Mo3W3Si2 (R32) by PET-OMat-S (machine-learned potential) => polycrystalline shear wave velocity 3.453 km/s, θD^el 464.0 K
hexagonal Ru3Co(10-10) surface (P6_3/mmc), 9.1 Å thick layer by mBEEF (remark: doubtful) => workfunction 4.86 eV
trigonal TiSnPt2S8 (P3m1), Sn_i×, 36-atom cell, chemical potentials of the pure elements by r²SCAN+rVV10 => formation energy E_f 0.55 eV
tetragonal MgLa2Si2 (P4/mbm), Ba_La, 1 out of 12 by GGA-PBEsol => average DOS within approximately ±0.4 eV of the Fermi level 0.501 states/eV per atom